Computed values

formula	symmetry	method	saturation magnetic polarisation J_s [T]	spin polarization P at the Fermi energy [%]
Mn2CrS6	C2/m	r2SCAN+rVV10	0.57	66